When an interstitial F atom in Mg4Te3S (Pmm2) is calculated with r2SCAN+rVV10, the relaxation volume of one F interstitial is -1.6 Å³ and the change in total magnetization of the cell upon insertion of one F atom is 0.00 μ_B.